Simulation summary

compound	symmetry	theory	mean electron effective mass [m_e]
ZrSn4S2Se8	Cm	HSE06+D3(BJ)	0.58